{"formula": "thortveitite (Sc2Si2O7)", "sg": "C2/m", "xc": "GW (G₀W₀@PBE)", "calculated min. direct gap [eV]": 7.370}
{"formula": "tin monoxide (SnO)", "case": "two-dimensional structure, uniaxial strain of +4% parallel to the shortest primitive vector", "xc": "PBE+D3(BJ)", "strain energy per atom [meV/atom]": -0.492, "σ2D (uniaxial, tensile positive) [N/m]": -0.082}